Simulation summary

Calculations on gaseous CrH2 (name: chromium dihydride) with binary-encounter-Bethe (BEB) theory on G0W0 levels//ωB97X-D3(BJ) (remark: not checked against measurements) yield a peak electron-impact TICS of 5.48 Å² and an electron energy at the ionization cross section maximum of 74 eV.